Calculated properties

| Formula | Case | Theory | Remark | ⟨dM–O⟩ for surface μ_4-O [Å] | Average Bader charge on surface O atoms bonded to 4 cations [e] |
|---|---|---|---|---|---|
| unsupported 5-cation-layer slab model of the (111) surface of cubic fluorite CeO2 (Fm-3m) | exchange of one O for 2 F on both faces, 3 per face per 51 Å² cell | r2SCAN+rVV10 | not checked against measurements | 2.37 | -1.14 |